{"compound": "InNi6CaN2", "space_group": "Fm-3m", "system": "(111) face, spin-restricted", "method": "DFT (r2SCAN)", "surface energy [J/m²]": 1.09}
{"compound": "CuBaO2", "space_group": "Cmcm", "system": "(111) face", "method": "r2SCAN+U+rVV10", "surface energy [J/m²]": 0.76}
{"compound": "NbO", "space_group": "Pm-3m", "system": "(100) face", "method": "DFT (r2SCAN)", "surface energy [J/m²]": 1.67}
{"compound": "Ba6AsH6I3", "space_group": "R-3m", "system": "(0001) face", "method": "DFT (r2SCAN)", "surface energy [J/m²]": 0.36}
{"compound": "Au11AgCu10Pd2", "space_group": "P4/mmm", "system": "(001) face", "method": "DFT (r2SCAN)", "surface energy [J/m²]": 0.92}
{"compound": "KSH", "space_group": "P21/m", "system": "(11-1) face", "method": "DFT (r2SCAN)", "surface energy [J/m²]": 0.14}
{"compound": "Pb15Zr16TeO48", "space_group": "Cm", "system": "(001) surface", "method": "DFT (r2SCAN)", "surface energy [J/m²]": 0.73}
{"compound": "Zr3C2Cl2", "space_group": "R-3m", "system": "(0001) face", "method": "DFT (r2SCAN)", "surface energy [J/m²]": 0.02}
{"compound": "WTa7Si16", "space_group": "I4/mmm", "system": "(102) face", "method": "DFT (r2SCAN)", "surface energy [J/m²]": 2.18}
{"compound": "Mg3Cs4GeI12", "space_group": "R-3m", "system": "(02-21) face", "method": "r2SCAN+rVV10", "surface energy [J/m²]": 0.23}
{"compound": "Hf7N", "space_group": "P63/mmc", "system": "(10-10) surface", "method": "DFT (r2SCAN)", "surface energy [J/m²]": 2.03}
{"compound": "Cr2Si", "space_group": "I4/mcm", "system": "(310) face", "method": "DFT (r2SCAN)", "surface energy [J/m²]": 2.14}
{"compound": "InMg2AgS4", "space_group": "I-42m", "system": "(101) face", "method": "r2SCAN+rVV10", "surface energy [J/m²]": 0.74}
{"compound": "Hf8C2O", "space_group": "C2/m", "system": "(001) face", "method": "DFT (r2SCAN)", "surface energy [J/m²]": 1.81}
{"compound": "SnSiO4", "space_group": "I41md", "system": "(100) face", "method": "DFT (r2SCAN)", "surface energy [J/m²]": 1.10}
{"compound": "Ti3BaO7", "space_group": "C2/c", "system": "(10-1) face", "method": "DFT (r2SCAN)", "surface energy [J/m²]": 0.83}
{"compound": "NbS2Cl2", "space_group": "C2/m", "system": "(11-2) face", "method": "r2SCAN+D4", "surface energy [J/m²]": 0.23}
{"compound": "Ba2SbF", "space_group": "R-3m", "system": "(10-11) surface", "method": "r2SCAN+rVV10", "surface energy [J/m²]": 0.22}
{"compound": "CuPd2", "space_group": "I4/mmm", "system": "(103) face", "method": "DFT (r2SCAN)", "surface energy [J/m²]": 1.57}
{"compound": "TaSr5SbN4", "space_group": "P4/nmm", "system": "(102) face", "method": "r2SCAN+rVV10", "surface energy [J/m²]": 0.31}
{"compound": "CdZn2Se3", "space_group": "Cc", "system": "(33-1) surface", "method": "r2SCAN+rVV10", "surface energy [J/m²]": 0.52}
{"compound": "Hf3ZrC4", "space_group": "Pm-3m", "system": "(311) surface", "method": "DFT (r2SCAN)", "surface energy [J/m²]": 3.27}
{"compound": "Bi2B3Br3", "space_group": "I4/mcm", "system": "(114) face", "method": "r2SCAN+rVV10", "remark": "perhaps lowered by a distortion", "surface energy [J/m²]": 0.17}
{"compound": "AlTe3", "space_group": "Ibam", "system": "(510) face", "method": "r2SCAN+D4", "remark": "perhaps lowered by a distortion", "surface energy [J/m²]": 0.12}
{"compound": "Al6Be3Co2Th", "space_group": "P6/mmm", "system": "(21-30) face, spin-restricted", "method": "DFT (r2SCAN)", "surface energy [J/m²]": 1.77}
{"compound": "FeGeSi30", "space_group": "P1", "system": "(10-1) face, spin-restricted", "method": "DFT (r2SCAN)", "remark": "perhaps lowered by a distortion", "surface energy [J/m²]": 1.43}
{"compound": "AlGa4BeIr6", "space_group": "C2/m", "system": "(001) face", "method": "DFT (r2SCAN)", "surface energy [J/m²]": 1.45}
{"compound": "Rb7SrCe3GdS12", "space_group": "P2", "system": "(001) surface", "method": "r2SCAN+rVV10", "surface energy [J/m²]": 0.55}
{"compound": "VMn4Co14", "space_group": "P-1", "system": "(1-10) surface", "method": "DFT (r2SCAN)", "surface energy [J/m²]": 2.56}
{"compound": "Rb2Li2HfTe4", "space_group": "C222", "system": "(021) surface", "method": "r2SCAN+rVV10", "surface energy [J/m²]": 0.32}
{"compound": "Ca3P2O8", "space_group": "P21/c", "system": "(001) face", "method": "DFT (r2SCAN)", "surface energy [J/m²]": 0.73}
{"compound": "NdO3H3", "space_group": "P63/m", "system": "(11-20) face", "method": "DFT (r2SCAN)", "surface energy [J/m²]": 0.48}